Simulation summary

| Compound | Space group | System | Method | Result |
|---|---|---|---|---|
| WGe | P-6m2 | - | RPBE | near-Fermi-level density of states (DOS, window half-width ≈ 0.2 eV) 0.302 states/eV per atom; average electron speed at the Fermi level 4.727 10⁵ m/s |
| VMnB | Fmmm | - | DFT-PBE | near-Fermi-level density of states (DOS, window half-width ≈ 0.2 eV) 0.913 states/eV per atom; spin polarization around the Fermi energy -0.48 %; largest local magnetic moment (spin contribution) 0.470 μB |
| SiC | Pmm2 | - | DFT-PBE | near-Fermi-level density of states (DOS, window half-width ≈ 0.2 eV) 0.169 states/eV per atom |
| Fe2PtNi | P2/m | - | optB88-vdW | near-Fermi-level density of states (DOS, window half-width ≈ 0.2 eV) 0.903 states/eV per atom; average electron speed at the Fermi level 3.079 10⁵ m/s; spin polarization around the Fermi energy -55.16 %; largest local magnetic moment (spin contribution) 2.765 μB |
| TbY2O4Cl | P4/mmm | - | DFT-PBE | near-Fermi-level density of states (DOS, window half-width ≈ 0.2 eV) 0.672 states/eV per atom; spin polarization around the Fermi energy -94.82 %; largest local magnetic moment (spin contribution) 5.839 μB |
| CoNiSi2 | P4/mmm | - | DFT-PBE | near-Fermi-level density of states (DOS, window half-width ≈ 0.2 eV) 0.566 states/eV per atom; average electron speed at the Fermi level 3.963 10⁵ m/s; ħω_p (directional average) 5.347 eV; intraband plasma frequency ω_p (E ∥ ab) 5.500 eV; c-axis Drude plasma frequency 5.027 eV; ⟨ρλ⟩ (orientational average) 8.866 10⁻¹⁶ Ω m² |
| In2GaSe3 | Immm | - | LAK | near-Fermi-level density of states (DOS, window half-width ≈ 0.2 eV) 0.281 states/eV per atom |
| Y2Ti2O3S3 | P-4m2 | at 5 GPa | DFT-PBE | near-Fermi-level density of states (DOS, window half-width ≈ 0.2 eV) 0.497 states/eV per atom; spin polarization around the Fermi energy -12.59 %; largest local magnetic moment (spin contribution) 0.245 μB |